Computed values

1. Fe4Al3Si [P4/mmm]: MGGAC density of states within about 0.4 eV of the Fermi energy 0.557 states/eV per atom, spin polarisation near the Fermi level -14.90 %, maximum local spin moment 1.029 μ_B
2. PdPbSe [Pca21]: WC density of states within about 0.4 eV of the Fermi energy 0.346 states/eV per atom
3. MgZnPd6Cu4 [P-3m1], 1 + 1 superlattice: DFT (PBEsol) density of states within about 0.4 eV of the Fermi energy 0.274 states/eV per atom
4. Ti6SnGeN2 [Amm2], 1 + 1 superlattice: HISS+SOC density of states within about 0.4 eV of the Fermi energy 0.418 states/eV per atom
5. Ni6MnBi [R-3m], 2:2 superlattice: HSE06 hybrid DFT density of states within about 0.4 eV of the Fermi energy 0.167 states/eV per atom, spin polarisation near the Fermi level 26.14 %, maximum local spin moment 3.962 μ_B
6. BaCrNiAs2 [I-4m2]: TM density of states within about 0.4 eV of the Fermi energy 0.480 states/eV per atom, spin polarisation near the Fermi level 46.52 %, maximum local spin moment 2.370 μ_B
7. ordered Hf0.5Ti0.5Ge2 [Amm2]: r2SCAN meta-GGA density of states within about 0.4 eV of the Fermi energy 0.330 states/eV per atom
8. Au4In4SnBi [P3m1], 1:1 superlattice: TM (remark: doubtful: differences from other cells or methods may come from unequal k-meshes, smearings or other settings) density of states within about 0.4 eV of the Fermi energy 0.438 states/eV per atom
9. Co2AlSi2 [P-3m1]: DFT (PBEsol) density of states within about 0.4 eV of the Fermi energy 0.332 states/eV per atom
10. α-ThSi2-type CaSi2: mTASK density of states within about 0.4 eV of the Fermi energy 0.219 states/eV per atom
11. ZrPdPtGe2 [I-4m2]: DFT-LDA density of states within about 0.4 eV of the Fermi energy 0.581 states/eV per atom
12. CVMo [P3m1], 1:1 superlattice: DFT-LDA density of states within about 0.4 eV of the Fermi energy 0.504 states/eV per atom
13. HfVFeNi [P4mm]: DFT (PBEsol) density of states within about 0.4 eV of the Fermi energy 1.014 states/eV per atom
14. quaternary Heusler MnFeCoGa, 1:1 superlattice: r2SCAN meta-GGA density of states within about 0.4 eV of the Fermi energy 1.017 states/eV per atom, spin polarisation near the Fermi level -50.59 %, maximum local spin moment 3.014 μ_B
15. MnFe2Ge [P4/mmm]: WC density of states within about 0.4 eV of the Fermi energy 0.804 states/eV per atom, spin polarisation near the Fermi level -14.33 %, maximum local spin moment 2.201 μ_B, MAE (positive for easy axis) -0.059 meV/atom, uniaxial magnetocrystalline anisotropy constant Ku (positive for easy axis) -0.805 MJ/m³, mL (most magnetic element) 0.030 μ_B
16. Ti3Pt [Pm-3m]: vdW-DF-cx density of states within about 0.4 eV of the Fermi energy 1.522 states/eV per atom
17. Pd4Ag2ZnHg [Pmma], 2 + 2 superlattice: DFT (PBEsol) density of states within about 0.4 eV of the Fermi energy 0.272 states/eV per atom
18. LuHfMnNi2 [Pmmm], 1:1 superlattice: DFT (PBEsol) density of states within about 0.4 eV of the Fermi energy 1.012 states/eV per atom, spin polarisation near the Fermi level -14.59 %, maximum local spin moment 2.771 μ_B
19. V4MoWMnFe [Pmm2], 1:1 superlattice: r2SCAN meta-GGA (remark: doubtful: the cells may be in different spin or electronic states, so their differences needn't come from the stated change) density of states within about 0.4 eV of the Fermi energy 0.614 states/eV per atom
20. ordered Ta1.5Nb1.5Te [R-3], 2:2 superlattice: r2SCAN meta-GGA density of states within about 0.4 eV of the Fermi energy 0.493 states/eV per atom
21. Cu6InSn [P4/mmm], 1:1 superlattice: r2SCAN+D3(BJ) density of states within about 0.4 eV of the Fermi energy 0.268 states/eV per atom
22. Zr2CoNiGe2 [Pmc21], 1:1 superlattice: optB88-vdW density of states within about 0.4 eV of the Fermi energy 0.690 states/eV per atom
23. Ti3V3MoFe [R-3], 2 + 2 superlattice: HSE06 hybrid DFT density of states within about 0.4 eV of the Fermi energy 0.712 states/eV per atom
24. Sr2Au3Al4As [P-4m2]: DFT-LDA density of states within about 0.4 eV of the Fermi energy 0.444 states/eV per atom
25. Ni2PdPtSi2 [P4mm], 1 + 1 superlattice: HSE06 hybrid DFT density of states within about 0.4 eV of the Fermi energy 0.110 states/eV per atom
26. VC [P63/mmc]: DFT-LDA density of states within about 0.4 eV of the Fermi energy 0.774 states/eV per atom, maximum local spin moment 0.000 μ_B
27. CaMgLa2Ga8 [P-4m2], 1 + 1 superlattice: HSE06 hybrid DFT density of states within about 0.4 eV of the Fermi energy 0.464 states/eV per atom
28. Hf2Ir3 [I4/mmm]: DFT-LDA density of states within about 0.4 eV of the Fermi energy 0.749 states/eV per atom
29. ordered Ba0.5Ca0.5Au3Ga [P4mm], 1:1 superlattice: OFR2 density of states within about 0.4 eV of the Fermi energy 0.412 states/eV per atom
30. Ti6SnPb [Pm-3], 1:1 superlattice: HSE03 density of states within about 0.4 eV of the Fermi energy 1.266 states/eV per atom
31. PtWSe4 [R-3m], 2:2 superlattice: r2SCAN+rVV10 density of states within about 0.4 eV of the Fermi energy 0.306 states/eV per atom
32. AgCu2Br4 [P-42m]: GFN1-xTB (tight binding) density of states within about 0.4 eV of the Fermi energy 2.305 states/eV per atom